Computed values

[RPBE-D3//r²SCAN+rVV10] HNMe2 adsorbed on Si(100)-(2×1), with one Br on each dimer atom, coverage 0.85 per nm², intact (remark: not checked against measurements): E_slab+ads − E_slab − E_ads,free = -0.30 eV
[r²SCAN on HSE06 geometries] beta-Ga2O3 (C2/m), Ti on Ga's site next to a vacancy of Ga, charge +1, spin 1/2, on the Ga site with 4 O at a mean 1.84 Å and the Ga site with 4 O at a mean 1.84 Å, about C2 symmetry, nucleus: Ga with 4 O at 1.82 to 1.87 Å, 3.53 Å from the atom with the most spin, mean of 2 alike (remark: the ground state is unsure; may be spin-contaminated): ⁶⁹Ga nuclear quadrupole coupling eQV_zz/h = -23.0 MHz, spin-up minus spin-down electron count in the atom's Voronoi cell = 0.004 electrons
[rev-vdW-DF2] H2* on CsCl-structured RuSi(110), Ru/Si-terminated, precovered with 14.4 Si nm⁻², 0.97 nm² cell (remark: this method missed its lab check on clean surfaces; it binds differently on the clean surface): change in adsorption energy relative to the clean surface (positive = weaker binding) = 0.29 eV
[LDA] Be-doped antipolar orthorhombic Pbca Hf0.5Zr0.5O2 with 3.12% Be on the cation sites and 1.56% charge-compensating O vacancies on the O sites, clamped to the polar phase's (111) plane at +2% biaxial strain, in its own lowest orientation, one quasi-random Zr16Hf15BeO63 cell (remark: not checked against measurements): min(apc, bpc, cpc) = 5.021 Å, bpc (apc ≤ bpc ≤ cpc) = 5.065 Å, length of the longest pseudocubic cell edge = 5.245 Å
[DD-PBE0] Cl_O defect in a-In-Ga-Zn-O with a cation ratio of In:Ga:Zn = 3:1:1, at an O site originally bonded to In at 2.06 Å, In at 2.06 Å, In at 2.17 Å (remark: a learned potential made the glass; not checked against measurements; one site in one model): reaction energy Er for occupying the vacant O site from ½Cl2 (charge state going from 0 to +1, electron chemical potential at the CBM, negative if downhill) = -1.46 eV
[RPBE ΔSCF on r²SCAN+rVV10 geometries] O(2×1)/W(110) with threefold-hollow adsorption at θ_O = 0.5, Si atom (in SiH3; bonded to 3 H, and to 3 W of the surface) of the adsorbed product of the step SiH3(NiPr2) → SiH3* + NiPr2*, coverage 0.88 per nm² (remark: not checked against measurements; the product may have lower forms): ΔBE(Si 2p3/2) vs. Si bonded to 3 H and N in SiH3(NiPr2)(g) (adsorbate-free surface work function added) = -1.97 eV
[PBEsol on HSE06 geometries] c-BN, S_{N}-H_{i} complex, charge +1, spin 1/2, about Cs symmetry, nucleus: B with 3 N at 1.52 to 1.54 Å and 1 S at 1.78 Å, 2.57 Å from the atom with the most spin (remark: this charge is never the stable one): ¹¹B isotropic HFCC = 16.1 MHz, ¹¹B anisotropic hyperfine constant b (A∥ = a + 2b) = 1.82 MHz, CQ(¹¹B) = 0.91 MHz, spin-up minus spin-down electron count in the atom's Voronoi cell = 0.030 electrons
[r²SCAN+rVV10 on rev-vdW-DF2 geometries] bare Pt(111), ordered monolayer of the thiol C6H5F9S (R-SH → RS* + ½ H2, R = 1H,1H,2H,2H-perfluorohexyl) (remark: not checked against measurements; a small difference, which magnifies errors): differential reaction energy per molecule from 2.50 to 3.00 molecules/nm² (negative = favorable) = -2.1 eV, differential reaction energy per molecule from 3.00 to 3.75 molecules/nm² (negative = favorable) = -2.2 eV
[PBE0-D3(BJ)//ωB97X-D3(BJ)] gas-phase dissociative ionization e⁻ + PdCl2(tmeda) → PdCl(tmeda) + Cl⁺ + 2 e⁻, tmeda: tetramethylethylenediamine (remark: not checked against measurements): Eth (thermochemical, 0 K) = 16.31 eV
[GGA-PBEsol] La_Ti in an amorphous HfO2/amorphous SiO2 stack between TiN(001) electrodes with 1.7 excess O per nm², 0.6 Å from the electrode's outer plane at interface 1 (with the amorphous HfO2), at a site bonded to 5 N + 1 O, 8.6×10¹³ per cm² (remark: one site in one model; not checked against measurements): energy to form the defect with electrons exchanged at the electrode Fermi level and atoms with dhcp lanthanum and hcp titanium = 2.77 eV
[GGA-PBEsol] rutile-phase TiO2 containing 2 Y and 1 W in place of Ti atoms per 16 formula units, lowest arrangement found, stress-free, space group P1, the ideal rutile cell's axes a ≤ b, single domain at 0 K and fixed strain (remark: the same calculation in r2SCAN+rVV10 missed its lab check; the rutile cell can't hold a distortion that may lower it; the cell is polar, so this may be a frozen ferroelectric's response; undoped rutile TiO2 comes out much too soft): isotropic average of the static dielectric tensor = 145, static dielectric constant along a = 140, zero-frequency dielectric constant for E ∥ b = 153, εc(0) = 141
[PBEsol on HSE06 geometries] 3C-SiC, Mn_{Si} defect, 3C polytype, charge -1, spin 2, about Cs symmetry, nucleus: Si with 4 C at 1.86 to 1.90 Å, 3.07 Å from the atom with the most spin, mean of 4 alike, the higher in isotropic coupling's size of 2 such (remark: the isotropic part lacks core polarization): isotropic part of the ²⁹Si hyperfine tensor = -7.34 MHz, axial component b of the ²⁹Si hyperfine tensor (A∥ = a + 2b) = -0.52 MHz
[r²SCAN+rVV10] a single Ag adatom on Ir(100) (remark: this method missed its lab check on metal adatoms): ΔE_ads from the free atom (negative = exothermic) = -3.563 eV
[r²SCAN] AlN in the flat-layer P6_3/mmc-type hexagonal structure (planarity imposed), with Ca on 16.7% and Ti on 16.7% of cation sites, clamped to the wurtzite phase's (0001) plane at -2% biaxial strain, one quasi-random Al32Ca8Ti8N48 cell (remark: the same calculation in HSE06 missed its lab check): calculated band gap (counting any defect levels) = 1.0 eV
[HSE06 ΔSCF on r²SCAN+rVV10 geometries] (0001) surface of AlN with three fluorine atoms for every four outermost aluminum atoms, F atom (bonded to W; F-W 1.83 Å) of intact adsorbed WF6, coverage 1.00 per nm² (remark: its lab check passed, but had no case like this; the slab has an unscreened polarization field; the slab's own field lowers the top's lines by roughly 0.55 eV against the substrate's; a bond of the surface opens; less sure, as electrons probably drifted into a level that the hole pulls down): F 1s binding energy (referenced to the vacuum level of the adsorbate-free surface, calibrated to one measured line) = 692.89 eV
[HSE06 on r²SCAN geometries] amorphous Ga-Zn oxide (Ga:Zn = 2:1), Ga atom (with a share of the trapped electrons; neighbours O at 1.91, 1.95 and 2.05 Å; nearest metal Zn at 2.39 Å; 2.9 Å from the defect) at interstitial H (charge -1; as a hydroxyl; nearest metals Ga at 2.4 Å, Ga at 2.6 Å, Ga at 2.9 Å, Zn at 3.0 Å and Ga at 3.1 Å) (remark: such values missed their lab check; a learned potential made the glass; metals trap two of the electrons): ⁷¹Ga quadrupole coupling constant (C_Q) = -30.0 MHz, EFG tensor asymmetry = 0.73